Calculated properties

| Formula | Symmetry | Functional | Remark | Effective mass of electrons [m0] |
|---|---|---|---|---|
| orthorhombic Al1 Ga3 P2 Sb2 | No. 35 | DFT (PBEsol) | doubtful: the gap is so narrow that the bands may be inverted | 0.06 |
| rhombohedral Ba1 Na4 P2 | No. 166 | MVS | - | 0.22 |
| monoclinic Li2 Na1 S1 Se3 Ta1 | No. 8 | DFT-LDA | - | 1.46 |
| Cs4H4TeSSe2 | Cm | HSE06 hybrid DFT | doubtful: it relaxed to a cell whose proportions differ from the given one's by over 8% | 0.39 |
| Mg4NbPN6 | Cm | r2SCAN meta-GGA | doubtful | 1.00 |
| orthorhombic In2 La1 O6 Y1 | No. 31 | r2SCAN+D3(BJ)-ATM | - | 0.42 |
| tetragonal Au1 Br4 Cs5 | No. 139 | r2SCAN meta-GGA | - | 0.52 |
| Zn3Sb6SeS2 | Cm | vdW-DF3-opt2 | doubtful | 0.25 |
| monoclinic tristrontium tungstate | No. 12 | AM05 | - | 0.92 |
| rhombohedral Cd1 Pb3 Sn1 Te5 | No. 160 | r2SCAN meta-GGA | - | 0.13 |
| monoclinic As1 P1 Se1 Te2 | No. 12 | SCAN+rVV10 | - | 0.11 |
| rhombohedral Ca2 S1 Se4 Zn3 | No. 160 | r2SCAN+D3(BJ) | - | 0.19 |
| monoclinic Ca6 Se3 Te2 | No. 12 | WC | doubtful: the gap is so narrow that the bands may be inverted | 0.61 |
| BaSrSeTe | R3m | SCAN+rVV10 | - | 0.39 |
| orthorhombic Au1 Br3 Rb4 | No. 65 | WC | doubtful | 0.88 |
| triclinic Hg1 S4 Te1 Zn4 | No. 1 | DFT (PBEsol) | - | 0.12 |
| monoclinic Ba1 Ca3 Mg1 Te5 | No. 8 | HSE06 hybrid DFT | doubtful | 0.35 |
| Ba2SrSiO5 | I4/mcm | DFT-LDA | - | 1.08 |
| tetragonal Ga4 S1 Sb2 Sn1 | No. 121 | r2SCAN meta-GGA | - | 0.04 |
| orthorhombic B1 In1 N5 Sc3 | No. 44 | TASK | - | 1.71 |
| monoclinic Al1 As1 Ga2 In1 Sb3 | No. 8 | HSE06 hybrid DFT | doubtful | 0.14 |
| monoclinic Hf1 O5 Sc2 | No. 15 | AM05 | doubtful | 1.70 |
| monoclinic Ca2 Li1 Na1 P1 Sb1 | No. 6 | r2SCAN meta-GGA | - | 0.42 |
| InGaAl2Sb4 | P-4m2 | EV93 | doubtful | 0.14 |